First-principles data

Q: What does r²SCAN+rVV10 give for an isolated Sc atom on unsupported graphene with a 21.8° tilt GB made up of five- and seven-membered rings (adatom at its binding site) (remark: the spin state depends on the k-mesh)?
A: The Hirshfeld magnetic moment of Sc is 0.69 Bohr magnetons and the total magnetic moment is 1 Bohr magnetons.

Task: estimate the r²SCAN+rVV10 result for single Sc atom on free-standing monolayer 1H-WSe<sub>2</sub> with a single W vacancy (at the site with the largest binding energy) (remark: the spin state depends on the k-mesh).
Answer: Hirshfeld magnetic moment of Sc 0.24 Bohr magnetons and total magnetic moment 3 Bohr magnetons